Fe₂Ba₇O₁₀ (#139) by r2SCAN+U → E_f -2.62 eV/atom